Simulation summary

compound, symmetry, case, theory, result
ordered Pb3SnTe1.5S2.5, No. 8, -, r2SCAN meta-GGA, formation energy -0.5 eV per atom
CaPt2O4, No. 131, "neutral point defect V_Pt, 28-atom cell, from the pure elements", DFT (PBEsol), formation energy 3.5 eV
HfTiZnGa, No. 119, "(100) facet, 8.2 Å film", TM, theoretical band gap 0.0 eV
YNb2Fe2, No. 139, "neutral point defect N_i, 25-atom cell", r²SCAN+rVV10, density of states within about 0.4 eV of the Fermi level 0.699 states/eV per atom
TiIrAu, No. 12, "(100) facet, 17.4 Å film", PET-OMAD-S (machine-learned potential), surface energy 1.9 J/m²
NiCu, -, "(001) surface slab, about 12 Å thick, with Ru for the outermost Cu", r2SCAN meta-GGA, density of states within about 0.2 eV of the Fermi level 0.809 states/eV per atom; spin polarisation near the Fermi level -57.74 %; largest spin moment on one atom 1.965 μB
Ba2Ag4Sn3Bi, No. 115, -, r2SCAN meta-GGA, lattice constant a 4.872 Å; lattice constant c 11.59 Å
TaW3S7Te, No. 156, "point defect Se_S (site 3 of 7), 1 in 28", HSE03, density of states within about 0.4 eV of the Fermi level 0.187 states/eV per atom